Simulation summary

Q: What does DD-r2SCAN give for the S_{O}–N_{O} complex in monoclinic gallium oxide (lowest-energy structure taken separately for each charge) (remark: not checked against measurements)?
A: The relaxation volume (charge +3, Fermi level at the valence band top) is 14.0 Å³, the relaxation volume (charge +3, Fermi level at the conduction band bottom) is 35.6 Å³, the slope of the formation energy with tensile biaxial strain in the (001) plane (charge +3, Fermi level at the valence band top) is -72 meV/% and the slope of the formation energy with tensile strain under uniaxial stress along [100] (charge +3, Fermi level at the valence band top) is 15 meV/%.

Q: What does DD-r2SCAN give for the Ti_{Si}–Be_{Si} complex in 4H-silicon carbide (lowest-energy structure taken separately for each charge) (remark: not checked against measurements)?
A: The relaxation volume (charge -2, Fermi level at the valence band top) is 4.6 Å³, the relaxation volume (charge -2, Fermi level at the conduction band bottom) is 3.6 Å³, the slope of the formation energy with tensile biaxial strain in the (001) plane (charge -2, Fermi level at the valence band top) is -127 meV/%, the slope of the formation energy with tensile strain under uniaxial stress along [100] (charge -2, Fermi level at the valence band top, minimum over orientations) is -60 meV/% and the slope of the formation energy with tensile strain under uniaxial stress along [100] (charge -2, Fermi level at the valence band top, maximum over orientations) is -46 meV/%.

Task: estimate the DD-r2SCAN result for the V_{O}–Lu_{Hf} complex in baddeleyite-type hafnium oxide (lowest-energy structure taken separately for each charge) (remark: not checked against measurements).
Answer: relaxation volume (charge 0) 2.9 Å³

Q: What does DFT (PBEsol) give for the point defect Br_{i} in cubic gallium arsenide (in the energetically most favorable arrangement on its migration route) (remark: the same calculation in r2SCAN missed its lab check)?
A: The relaxation volume (charge +1, Fermi level at the valence band top) is 29.8 Å³ and the relaxation volume (charge +1, Fermi level at the conduction band bottom) is 46.9 Å³.